Computed values

CrBr<sub>2</sub> (C2/m)
functional: rVV10
remark: not the ground state
calculated bandgap energy: 0.30 eV